Simulation summary

Compound & Symmetry & Method & Result \\
\hline
Ca2(O2)F5 & Cmmm & r²SCAN shifted to the HSE06 gap & refractive index at 589 nm (along a) 2.84; refractive index at 589 nm (along b) 2.84; refractive index at 589 nm (along c) 1.44 \\
AlNiPdZr & P3̄m1 & r²SCAN & absorption of a small sphere in water (400 to 700 nm) 13 μm²/μm³; absorption of a small sphere in water (700 to 1350 nm) 7.5 μm²/μm³ \\
LiCu3MnTe4 & P-43m & r²SCAN & states at Fermi level with spin-orbit coupling 0.46 per eV per atom \\
Co₃FeGa₂ & P4/mmm & r²SCAN & colour CIELAB (L*) 79; colour CIELAB (a*) -1; colour CIELAB (b*) -1; colour CIELAB (C*) 1 \\